Crystal & Symmetry & Case & Theory & Remark & Result \\
\hline
ilmenite-type MgSiO$_{3}$ & - & point defect $\mathrm{Ir_{Mg}}$, 1 in every 14 substituted & DFT-PBEsol & - & net magnetic moment of the simulation cell (spin only) 1 μ_B \\
CsInVCl$_{6}$ & No. 149 & point defect $\mathrm{Va_{Cl}}^{×}$, 27-atom supercell & DFT-PBEsol & not the ground state & net magnetic moment of the simulation cell (spin only) 8 μ_B; largest on-site spin moment 2.243 μ_B \\
UOTe & No. 129 & point defect $\mathrm{Cl_{O}}$, 1 in every 8 substituted & DFT-PBEsol & - & net magnetic moment of the simulation cell (spin only) 16.94 μ_B; largest on-site spin moment 1.748 μ_B \\
In$_{4}$Al$_{3}$P$_{5}$Sb$_{2}$ & No. 8 & point defect $\mathrm{Vac_{In}}^{×}$ (site 3 of 4), 42-atom supercell & optPBE-vdW & doubtful: the moment doesn't fit the electron count, so bands are partly filled on this k-mesh & net magnetic moment of the simulation cell (spin only) 0.754 μ_B; largest on-site spin moment 0.055 μ_B \\
LiMgCl$_{2}$Br & No. 11 & point defect $\mathrm{Vac_{Li}}^{×}$, 30-atom supercell & SCAN+rVV10 & - & net magnetic moment of the simulation cell (spin only) 0.999 μ_B; largest on-site spin moment 0.221 μ_B \\
InVO$_{4}$-I & - & point defect $\mathrm{C_{O}}$ (site 4 of 5), 1 in every 16 substituted & mBEEF & - & net magnetic moment of the simulation cell (spin only) 2 μ_B \\
NaCuMnSe$_{2}$ & No. 8 & point defect $\mathrm{Br_{Se}}$ (next to 1 Cu and 3 Mn), 1 in every 12 substituted & DFT (LDA) & - & net magnetic moment of the simulation cell (spin only) 1 μ_B; largest on-site spin moment 4.186 μ_B \\
In2Al3P2As3 & Cm & neutral P vacancy (next to 2 Al and 2 In), 30-atom cell & mBEEF & doubtful & net magnetic moment of the simulation cell (spin only) 0.000 μ_B; largest on-site spin moment 0.000 μ_B \\
SrCoGe2 & R-3m & neutral Ge vacancy, 32-atom cell & DFT-PBEsol & doubtful & net magnetic moment of the simulation cell (spin only) 3.852 μ_B \\
Fr$_{4}$AuBr$_{3}$ & No. 65 & point defect $\mathrm{Vac_{Br}}^{×}$ (site 2 of 2), 32-atom supercell & DFT (r2SCAN) & - & net magnetic moment of the simulation cell (spin only) 1 μ_B; largest on-site spin moment 0.022 μ_B \\
Co$_{2}$FeAl & No. 225 & point defect $\mathrm{Ge_{Al}}$, 1 in every 8 substituted & r2SCAN+rVV10 & - & net magnetic moment of the simulation cell (spin only) 41.02 μ_B; largest on-site spin moment 2.971 μ_B \\
Cs$_{2}$MnBr$_{6}$ & No. 225 & point defect $\mathrm{In_{Mn}}$, 1 in every 4 substituted & OFR2 & doubtful: the moment doesn't fit the electron count, so bands are partly filled on this k-mesh & net magnetic moment of the simulation cell (spin only) 9.684 μ_B; largest on-site spin moment 3.041 μ_B \\
H6AsNO4 & I-42d & W substituting for As, 1 in 4 & DFT-PBEsol & doubtful: it relaxed to a cell whose proportions differ from the given one's by over 8% & net magnetic moment of the simulation cell (spin only) 1 μ_B; largest on-site spin moment 0.157 μ_B \\
V2Pt9Ag & P4/mmm & Ir substituting for Pt (site 1 of 4), 1 in 18 & r2SCAN+rVV10 & doubtful & net magnetic moment of the simulation cell (spin only) 4.115 μ_B \\
beta-Si$_{3}$N$_{4}$ & - & point defect $\mathrm{Li_{Si}}$, 1 in every 18 substituted & DFT (r2SCAN) & - & net magnetic moment of the simulation cell (spin only) 3 μ_B; largest on-site spin moment 0.575 μ_B \\
lithium niobite (LiNbO$_{2}$) & - & point defect $\mathrm{Mn_{Nb}}$, 1 in every 8 substituted & DFT (r2SCAN) & - & net magnetic moment of the simulation cell (spin only) 2 μ_B; largest on-site spin moment 3.637 μ_B \\